Calculated properties

* ilmenite-type magnesium metagermanate: r²SCAN formation energy from the elements -2.40 eV/atom [measured: MgGeO3 (phase not stated): formation enthalpy -1208.3 kJ/mol (298 K)]
* SnBaK2I6 (No. 146): MACE-MPA-0 (machine-learned potential) formation energy from the elements -1.42 eV/atom
* Ti3S2Se4 (No. 164): rVV10 formation energy from the elements -1.20 eV/atom
* Al3Ir (No. 13): r²SCAN formation energy from the elements -0.53 eV/atom
* Al2Ti3 (No. 166): DFT-LDA (remark: doubtful) formation energy from the elements -0.31 eV/atom
* CdCaBaP2 (No. 36): PET-MAD-S 1.6 (machine-learned potential) formation energy from the elements -1.14 eV/atom
* AgNi3Ru2 (No. 123): GGA-PBEsol formation energy from the elements 0.18 eV/atom
* ordered In0.4Ga0.6N (No. 119): r²SCAN+D3(BJ) formation energy from the elements -0.42 eV/atom